DFT results

formula	system	method	remark	work function after adsorption [eV]
0.5 ML O(3-fold hollow)/Mo(110)-(2×1)	reacted SiF4 (split into F3Si (on O) and F (on Mo)), coverage 0.89 × 10¹⁴ cm⁻²	r²SCAN on r²SCAN+rVV10 geometries	other products may be lower	5.27